Calculated properties

[LAK on r²SCAN geometries] GaN (P63mc) with Ti on 6.25% of the Ga sites (2.7×10²¹ cm⁻³), periodic array of neutral dopants, at the undoped r2SCAN lattice, site symmetry m, no spin-orbit coupling (remark: not checked against measurements; another form is close in energy, and other methods may prefer it; dopant states pin the Fermi level, so the carrier count is an estimate): mean position of the second-lowest majority-spin-channel Ti-d state in the conduction band with respect to the valence-band top = 4.65 eV, onset of the second-lowest majority-spin Ti d-derived conduction-band level above the VBM = 3.80 eV, top of the next-to-lowest majority-spin-channel Ti d band inside the conduction band, referenced to the VBM = 5.97 eV, occupation of the second-lowest majority-spin Ti d level in the CB = 0.0 %, Ti weight of the second-lowest majority-spin Ti d level in the CB = 65 %
[rev-vdW-DF2] F absorbed interstitially just beneath the Ti5Si3(0001) surface with Si/Ti termination, most favorable subsurface site in the 2.15–4.3 Å depth range for the most weakly adsorbed atom at a coverage of 4.2 F atoms per nm² (2 per supercell), the rest left on the surface: frozen-host frequency of the lowest-lying of the three vibrational modes of the fluorine atom = 240 cm^-1, wavenumber ν̃ of the second highest of three localised fluorine vibrations in a static lattice = 245 cm^-1, ν_max(F) (highest of 3 modes, fixed host) = 267 cm^-1
[a mean-field microkinetic model on RPBE//rev-vdW-DF2 (worse than guessing on published processes)] thermal ALD of W on W(110) from WCl6, then CH3CH2I, then H2, doses: 10 Pa for 2 s then 100 Pa for 10 s then 100 Pa for 10 s, with 5 s purges (remark: this model missed its lab check; no growth of W, with solid WCl2 favoured; that may be false, as this functional puts deposition too far uphill): net areal density of W atoms added per cycle at 100 °C = 0.00 atoms/nm²
[PBEsol on HSE06 geometries] rutile (titania), Pd-on-Ti substitution (Pd_Ti), charge +1, spin 1/2, about C1 symmetry, nucleus: Ti with 6 O at 1.82 to 2.19 Å, 2.19 Å from the atom with the most spin (remark: not checked against measurements; a lower, rearranged state exists): ⁴⁷Ti quadrupolar coupling constant = -13.4 MHz
[RPBE on rescaled rev-vdW-DF2 geometries] outward hopping of O at the Si termination of TaSi2(10-12), subsurface (up to 2.15 Å deep) → surface, most stable site of each, for the weakest-bound O at 9.8 atoms/nm² (10/cell), others still adsorbed (remark: not checked against measurements; a whole plane shifted sideways, so it may depend on the slab's size): effective barrier for the overall process, ZPE not included = 2.32 eV
[RPBE ΔSCF on r²SCAN+rVV10 geometries] clean Ag(111) surface, surface Ag atom (bonded to 9 Ag, and to Ti of the adsorbate; level with the adsorbate-free surface's top heavy atom; one of 2 alike) beside the adsorbed product of the step TiCl4 → TiCl3* + Cl*, coverage = 0.87/nm2 (remark: its lab check passed, but had no case like this; the product may have lower forms): E_B(Ag 3d5/2) (E_F = 0, calibrated to one experimental line) = 368.20 eV, Ag 3d5/2 BE shift from the substrate signal = -0.12 eV
[B3LYP-D4/C-PCM] first transition state in the aqueous cleavage of the Ge-N bond of GeF3-NH2 (a cluster model of the oxidised surface of a nitride of Ge) by acid hydrolysis with H3O⁺, 3 further explicit waters, etchant at 1 mol/L, associative path; at this point: Ge-O forms: distance between the central Ge and the leaving N = 1.796 Å, magnitude of the imaginary vibrational frequency = 71 cm^-1, incipient Ge–O bond length = 3.413 Å, bond angle between the attacking and departing groups = 64 degrees
[RPBE//rev-vdW-DF2] NH3* → NH2* + H* on Mo(321) already carrying 9.0 × 10¹⁴ CO/cm², in-plane cell area 1.11 nm² (remark: the layer has a lower arrangement that the search missed; the search may have missed a lower arrangement of the layer): activation energy from the adsorbed reactant = 1.33 eV, change in apparent activation energy relative to the clean surface, both measured from the gas phase = 0.92 eV
[r2SCAN] tantalum mononitride (TaN) (space group P-62m, No. 189), Mn-on-N substitution (Mn_N) (remark: not checked against measurements; may not be converged with the cell's size): heat of solution of manganese (references: bulk Mn, N2) = 7.41 eV
[PBEsol + non-self-consistent spin-orbit coupling on rescaled r²SCAN geometries] hafnium mononitride (HfN) (space group Fm-3m, No. 225), isolated 0.23 nm thick (100) slab, 1 monolayer, 300 K, transport along [011] (remark: not checked against measurements; functionals differ widely on its moments): width-normalised ballistic conductance for a chemical potential shift of -0.2 eV = 3.14 G₀/nm, width-normalised ballistic conductance for a chemical potential shift of -0.1 eV = 3.61 G₀/nm, width-normalised ballistic conductance for a chemical potential shift of +0.1 eV = 4.74 G₀/nm, width-normalised ballistic conductance for a chemical potential shift of +0.2 eV = 5.19 G₀/nm
[PBEsol ΔSCF on HSE06 geometries] amorphous HfO2 on amorphous InGaZnO4, O atom (bonded to 1 H at 0.98 Å and 2 Ga at 1.86 to 1.90 Å; bonded to the added H; 4.2 Å into the amorphous InGaZnO4 from the interface) at a Ga vacancy with added 2 H (charge +2; spin moment 1 μB; 2.3 Å into the amorphous InGaZnO4 from the interface) in a stack (remark: atoms' shifts narrowly missed their lab check; one small model of the interface; includes a wider rearrangement of the stack; atoms move off their sites): initial-state contribution to the O 1s core-level shift relative to the mean line position inside defect-free amorphous InGaZnO4 = 0.92 eV, screening contribution to the O 1s binding-energy shift with respect to the average inside the a-InGaZnO4 without the defect = 0.94 eV
[RPBE//r²SCAN+rVV10] hydroxylated monoclinic HfO2(001), with 7.6 bridging OH per nm², reaction O-H* + O-AlMe2* → (O)2AlMe* + CH4 (later ligand exchange; following O-H* + AlMe3 → O-AlMe2* + CH4; the grafted Al is bonded to two O and one OH of the surface), in-plane supercell area of 1.06 nm² (remark: r2SCAN+rVV10 missed its lab check on barriers; other bonds change too): back-reaction barrier from the surface-bound products = 2.02 eV
[HSE06 ΔSCF on r²SCAN+rVV10 geometries] Si0.5Ge0.5(100)-(2×1) with the dangling bond of every dimer atom saturated by one H, C atom (in C6H18AlN3; bonded to 3 H and N; C-N 1.49 Å; one of 2 alike) of reacted Al(NMe2)3 (inserted into a surface Ge-Si bond), coverage = 0.82/nm2 (remark: its lab check passed, but had no case like this; one random arrangement of the alloy; other products may be lower): E_B(C 1s) (adsorbate-free surface E_vac = 0, calibrated to one experimental line) = 290.62 eV
[r2SCAN] boron carbide (B4C) (space group Cm, No. 8), Te-on-C substitution (Te_C), substitutional site 2a, coordination number 6 with B ligands, mean bond length at the site 1.74 Å: Bader charge of the Te atom in charge state +2 = -0.15 e, Bader charge of the Te atom in charge state 0 = 0.00 e, Bader charge of the Te atom in charge state -2 = 0.31 e
[PBEsol] polar orthorhombic (Pca21) Hf0.5Zr0.5O2 with Sr on 3.12% of the cation sites and compensating vacancies on 1.56% of the O sites, (111)-oriented film at -1% epitaxial strain, biaxial, one Zr16Hf15SrO63 special quasirandom structure, uniform switching in which polar layers become spacers and vice versa (remark: not checked against measurements): energy barrier for polarization reversal = 53.4 meV per formula unit, energy difference between the reversed and initial states at fixed dopant positions = 25.0 meV per formula unit, P_sp (half the switching charge along c) = 51.0 μC/cm²
[RPBE//r²SCAN+rVV10] InN(000-1):H, reaction InCH3(g) → InCH3* (adsorption of a growth species), 75% H coverage of the top-layer atoms, lateral cell area 1.30 nm² (remark: not checked against measurements): adsorbate binding energy E_b (negative if bound) = -0.56 eV
[LC-ωPBE-D3(BJ)/SMD//B3LYP-D4] aqueous-phase hydrolysis of the Si-N linkage by water in the SiF3-NHBH2 cluster representing SiBN, model with 3 extra explicit waters, reacting associatively in pure water (remark: this method missed its lab check): G(reactant complex) − G(separated reactants) at 25 °C = 23.5 kJ/mol, relative Gibbs energy of intermediate 1 (adduct, 25 °C, separated reactants = 0) = 2.8 kJ/mol, Gibbs free energy of TS2 (3 H transfers) relative to the separated reactants at 25 °C = 45.5 kJ/mol, G_rel of intermediate 2 (adduct, 25 °C, reference: reactants at infinite separation) = 13.8 kJ/mol, ΔG_PC relative to isolated reactants (T = 25 °C) = -27.8 kJ/mol
[HSE06 ΔSCF on r²SCAN geometries] underdense amorphous InGaZnO4 of density 4.75 g/cm³, metal with a share of the trapped electrons at interstitial H (charge -1; with two electrons trapped on metals) (remark: not checked against measurements; a learned potential made the glass; without the cell's charged background, about 0.2 eV higher per unit of positive charge; some sites may ionize in a larger cell; some sites aren't minima in HSE06; most sites include a lasting rearrangement of the glass; most sites are probably less stable than at charge +1): avg. ΔBE(Ga 2p) (6 Ga sites, vs. mean Ga BE of the defect-free film) = -0.84 eV, Ga 2p CLS (min. of 6 Ga sites, site BE minus average Ga BE in the defect-free film) = -1.18 eV, Ga 2p binding energy minus its mean over Ga atoms in the defect-free film, highest of 6 sites where the atom in question is Ga = -0.59 eV
[ωB97M-V//ωB97X-D3(BJ)] gas-phase conversion of Ga(C2H5)2(NH2) to Ga(C2H5)(NH2)2 via protonolysis by NH3 with release of C2H6: enthalpy of reaction at 298 K = -54.8 kJ/mol, Gibbs free energy of the products relative to the reactants at 100 °C and 1 bar = -63.3 kJ/mol, Gibbs free energy of the products relative to the reactants at 200 °C and 1 bar = -66.0 kJ/mol, Gibbs free energy of the products relative to the reactants at 300 °C and 1 bar = -68.7 kJ/mol, Gibbs free energy of the products relative to the reactants at 400 °C and 1 bar = -71.5 kJ/mol
[harmonic transition-state theory on optB88-vdW//rev-vdW-DF2] MoO2Br2* + Si* → MoO2Br* + SiBr* step on Si-terminated tetragonal MoSi2(112) bearing a Si precoverage of 16.9 atoms per nm², in-plane cell area 1.24 nm² (remark: the same calculation in rev-vdW-DF2 missed its lab check on clean surfaces' barriers; the surface itself rearranges; the layer rearranges into a lower form than its reference; the layer has a lower arrangement that the search missed; may be too fast, as any rise to the separated fragments isn't counted): log10(k_f/s⁻¹) at 200 °C, per site at unit coverages = 7.6, log10(k_f/s⁻¹) at 300 °C, per site at unit coverages = 8.3, log10(k_f/s⁻¹) at 400 °C, per site at unit coverages = 8.8
[DD-PBE0 on HSE06 geometries] magnesia (MgO), Ti–vacancy complex (Ti_Mg–V_Mg), charge -2, spin 1, about C2v symmetry, nucleus: Ti with 6 O at 2.09 to 2.21 Å, part of the defect and with the most spin (remark: not checked against measurements): ⁴⁷Ti quadrupolar coupling constant = -36.8 MHz
[r2SCAN] amorphous indium gallium zinc oxide with an atomic ratio of In:Ga:Zn = 1:1:2, O atom (bonded to 1 Ga and 3 Zn at 1.86 to 2.00 Å), quenched structure 7, no defects (remark: such values missed their lab check; a learned potential made the glass): electric quadrupole coupling constant C_Q of the O-17 nucleus = 1.64 MHz, asymmetry parameter η of the electric field gradient tensor = 0.76
[r²SCAN ΔSCF on r²SCAN+rVV10 geometries] hexagonal La2O3(0001) hydroxylated to 10.0 OH groups/nm², C atom (in C12H29N3Ta; bonded to N and 3 C) of the adsorbed product of the step O-H* + Ta(NtBu)(NEt2)3 → O-Ta(NtBu)(NEt2)2* + HNEt2, coverage = 0.83/nm2 (remark: not checked against measurements; one of several forms of this termination; the surface is metastable, as it has a lower form; the product may have lower forms): initial-state part of the C 1s shift (relative to C bonded to N and 3 C in gaseous Ta(NtBu)(NEt2)3) = -0.62 eV
[HISS] HZO (HfZrO4) (space group Pc, No. 7), Au-on-Hf substitution (Au_Hf), total spin moment of 1 μB in the 0 charge state and 0 μB in the -1 charge state (remark: this method missed its lab check): (0/-) thermodynamic transition level above the valence band edge = 1.93 eV, (0/-) thermodynamic transition level below the conduction band edge = 4.56 eV
[transition-state theory on HSE06-D3(BJ)//r²SCAN+rVV10] MgCl2 (10-14) surface, ligand transfer Cl* + CF3COOH → CF3COO* + HCl, which hands CF3COO to a top Mg atom (originally bonded to 5 Cl), surface area of 1.56 nm² per cell (remark: r2SCAN+rVV10 missed its lab check on barriers; a lower path may exist; the products lie above the transition state): log10 of the reaction rate per free site (s⁻¹) from the gas at 1 Torr and 150 °C = 3.2, log10 of the reaction rate per free site (s⁻¹) from the gas at 1 Torr and 250 °C = 2.6, log10 of the reaction rate per free site (s⁻¹) from the gas at 1 Torr and 350 °C = 2.1, log10 of the rate constant (s⁻¹) from the adsorbed state at 150 °C = 5.0, log10 of the rate constant (s⁻¹) from the adsorbed state at 250 °C = 6.4, log10 of the rate constant (s⁻¹) from the adsorbed state at 350 °C = 7.3
[r²SCAN+rVV10] initially bare GaAs(110), after adsorbing 17.7 Br per nm², 1.35 nm² cell (remark: a lower structure may exist; a rebuilt layer, which a real surface needn't reach): average Bader charge, before surface modification, on surface Ga atoms that receive 1 added Br = 0.73 e, mean net atomic charge (Bader) after modification, surface Ga with 1 added Br neighbors = 0.79 e, initial mean bond distance to back-bonded As neighbours, intact bonds, for surface Ga that takes up 1 added Br = 2.458 Å, average backbond length to As after the modification for surface Ga bound to 1 of the added Br (intact backbonds only) = 2.432 Å
[RPBE//rev-vdW-DF2] MoI4 adsorbed on Si-terminated Mo3Si(110) with 17.7 × 10¹⁴ atoms/cm² of predeposited Si, in-plane cell area 1.35 nm² (remark: the same calculation in rev-vdW-DF2 missed its lab check on clean surfaces; the surface itself rearranges; the search may have missed a lower arrangement of the layer): ΔE_ads (negative for stable adsorption) = -1.35 eV
[HSE06] wurtzite GaN (space group P63mc), Ca on Ga's site next to S on N's site, in its lowest form at each charge (remark: not checked against measurements): hydrostatic strain-induced shift in formation energy for charge state q = 0 at ΔV/V = -1.5% = 421 meV, hydrostatic strain-induced shift in formation energy for charge state q = 0 at ΔV/V = +1.5% = -411 meV, change in defect formation energy at -2% biaxial strain in the (001) plane for charge state 0 = 1071 meV, change in defect formation energy at +2% biaxial strain in the (001) plane for charge state 0 = -1044 meV, formation energy at -1% strain under [100] uniaxial stress relative to the unstrained crystal, charge state 0, energetically most favourable orientation = 176 meV, formation energy at +1% strain under [100] uniaxial stress relative to the unstrained crystal, charge state 0, energetically most favourable orientation = -183 meV
[LAK with a full core hole on r²SCAN geometries] amorphous indium gallium zinc oxide with an atomic ratio of In:Ga:Zn = 1:4:1, O atom (neighbours Ga at 1.84 Å (which has 4 O), Ga at 1.95 Å (5 O), Ga at 2.06 Å (5 O); 3.13 Å from the defect) at an O vacancy (charge 0; the missing O was bonded to 1 In, 1 Ga and 1 Zn; nearest metals Ga at 1.5 Å, In at 1.6 Å, Zn at 2.2 Å, Ga at 3.3 Å and Ga at 3.6 Å), broadening width 1 eV, energies corrected to reproduce the experimental peak in ZnO (remark: not checked against measurements; a learned potential made the glass): peak absorption cross section at the oxygen K edge (1st peak out of 4) = 1.41 Mb, O K-edge XAS peak cross-section (peak 2 of 4) = 0.62 Mb, σ_peak (O K-edge XAS, peak 3 of 4) = 0.68 Mb, peak absorption cross section σ_peak at the oxygen K edge (4th peak out of 4) = 0.45 Mb
[r2SCAN] C_O with added H near the a-HfO2/a-In3GaZn2O8 interface, a-In3GaZn2O8 side of interface 1, d = 2.5 Å (remark: one site in one model; includes a wider rearrangement of the stack; its depth differs with its charge; the passivant doesn't stay bonded at the defect; not checked against measurements): passivation energy with respect to molecular H2 for E_F at midgap of amorphous In3GaZn2O8 (exothermic < 0) = -0.53 eV
[optB88-vdW//rev-vdW-DF2] CH2CHCC* + O* -> CHCHCC* + OH* on Rh (100) (remark: not checked against measurements): reaction energy at infinite separation of the adsorbed species = -0.08 eV
[HISS] beta-silicon nitride (space group P6_3/m, No. 176), B–Si complex (B_Si–Si_N), nitrogen site having 3 silicon neighbours, mean distance 1.74 Å, excess of spin-up over spin-down worth 1 μB at charge -1 and 0 μB at charge -2, charge -1 relaxed to a metastable form (remark: one charge is never the lowest (negative U); the same atoms are lower as another defect): generalised configuration coordinate offset ΔQ between the -1 and -2 charge states = 2.55 amu^½ Å, maximum atomic displacement between charge states -1 and -2 = 0.41 Å